Calculated properties

[DFT (PBE)] Cu/Pd(100) grown at −2% strain, 284 K and 0.001 ML s⁻¹: energy barrier for adatom migration on a terrace = 0.634 eV, Ea for step descent = 0.487 eV
[VASP (PBE)] Cu(100) homoepitaxy at 400 K and a deposition rate of 4 ML/s: energy barrier for adatom migration on a terrace = 0.547 eV, log₁₀ of the island number density in cm⁻² = 12.70, uncovered seed fraction at 1 ML = 27.6 %, fraction of atoms that exchange places with seed atoms = 0.0 %
[VASP (PBE)] Ag on Ag(100), at 345 K and 100 ML/s: energy barrier for adatom migration on a terrace = 0.447 eV, Ea for step descent = 0.585 eV, log₁₀ of the island number density in cm⁻² = 12.90, uncovered seed fraction at 1 ML = 29.5 %, fraction of atoms that exchange places with seed atoms = 0.0 %
[DFT (PBE)] Pd(100) homoepitaxy at 710 K and a deposition rate of 100 ML/s: energy barrier for adatom migration on a terrace = 0.730 eV